{"compound": "CuNiTe2O8", "space_group": "P21/c", "method": "a study of an altermagnet's splitting in HSE06 (with r2SCAN's k-mesh correction)", "remark": "from a coarse k-mesh", "average altermagnetic splitting ⟨ΔE⟩ from HSE06 [eV]": 0.050}
{"compound": "BiBO3", "space_group": "R3m", "method": "PBEsol, harmonic", "softest optical mode frequency at q = 0 in GGA-PBEsol (negative if unstable) [cm-1]": 77, "PBEsol maximum zone-center phonon frequency without the nonanalytic term [cm-1]": 1208, "min ωph(q) over cell-doubling q (PBEsol, < 0 if imaginary) [cm-1]": -123, "most negative phonon frequency (PBEsol, 0 if no imaginary modes) [cm-1]": -123, "highest phonon frequency calculated with PBEsol [cm-1]": 1339}